Simulation summary

With MS0, we obtain for the neutral tantalum self-interstitial (Ta_i) in HfTaSSe3 in P3m1 (24-atom simulation cell, with respect to the elemental phases) (remark: doubtful: it includes the strain energy of another functional's geometry) a formation enthalpy of 0.39 eV.
Calculations on a neutral rhodium-site vacancy (VRh) in LaRhGe2 in Cmcm (32-atom simulation cell, with respect to the elemental phases) with PET-MAD-S 1.6 (machine-learned potential) yield a formation enthalpy of 1.64 eV.